Calculations on CrTiCN (Cm) ((001) plane strained biaxially by +2.4%) with PBEsol yield a magnetic moment of 0.00 μB per atom. With HSE03, we obtain for CsVMo2O8 (P-3m1) (at 4 GPa) a magnetic moment of 0.17 μB per atom. With PBE, we obtain for ilmenite-type MnNiO3 (R-3) a magnetic moment of 0.20 μB per atom. As measured, MnNiO3 (R-3) has a saturation moment per atom of 0.088 μB (298 K, room temperature, not ground state). Calculations on Ir6MoSi6 (P6/mmm) with revPBE yield a magnetic moment of 0.13 μB per atom. Calculations on VMoS2Te2 (P-6m2) with PBE+D3(BJ) yield a magnetic moment of 0.08 μB per atom. Calculations on VWO4 (Pc) with r²SCAN yield a magnetic moment of 0.17 μB per atom. Calculations on Mn2Ni4PbGa (R-3m) with LDA yield a magnetic moment of 0.98 μB per atom. Calculations on LaVTaO6 (P312) with r²SCAN yield a magnetic moment of 0.11 μB per atom. Calculations on CrBr2 (P-1) ((001)-plane biaxial strain: +1%, cell clamped out of plane) with PBE+D3(BJ) yield a magnetic moment of 0.00 μB per atom. Calculations on AgCo3 (Pmmm) (at the lattice parameters of FeCo3) with PBEsol yield a magnetic moment of 1.16 μB per atom. With r²SCAN, we obtain for a free-standing 2D crystal of H2FeO2 (-0.5% in-plane biaxial strain) a magnetic moment of 0.80 μB per atom. Calculations on a free-standing 2D crystal of HfTiMoS6 with PBE yield a magnetic moment of 0.18 μB per atom. With PBEsol, we obtain for Mn2OSe (R-3m) a magnetic moment of 2.02 μB per atom. Calculations on FePtNi4 (P3m1) ((0001) plane strained biaxially by -1%) with PBEsol yield a magnetic moment of 0.87 μB per atom. Calculations on a free-standing 2D crystal of NiCl2 (-1.2% in-plane biaxial strain) with HSE06 yield a magnetic moment of 0.67 μB per atom. With PBEsol, we obtain for TaCo2Cu (P3m1) a magnetic moment of 0.71 μB per atom. Calculations on ReWS4 (P-6m2) (at the lattice parameters of TaWS4) with LDA (VWN) yield a magnetic moment of 0.05 μB per atom. Calculations on V2MnCo3Ga2 (Pn-3m) with PBE yield a magnetic moment of 0.25 μB per atom. With PBE+U, we obtain for Eu2Zn11Ga6 (R-3m) a magnetic moment of 0.00 μB per atom. Calculations on FeNi3Si2 (P-3m1) (pressure: 3 GPa) with PBE yield a magnetic moment of 0.16 μB per atom. Calculations on Li4Cr3CoO8 (P2) with PBE+U yield a magnetic moment of 0.19 μB per atom. With PBE, we obtain for ZrMn6Al3As3 (P-6m2) (+4.5% biaxial strain in the (0001) plane) a magnetic moment of 0.93 μB per atom. With r²SCAN, we obtain for SmTiO2S (P4/mmm) a magnetic moment of 1.17 μB per atom. With r²SCAN, we obtain for fcc Co a magnetic moment of 1.82 μB per atom. In experiments on Co (Fm-3m), the saturation moment per atom is 1.753 μB (fcc, 0 K).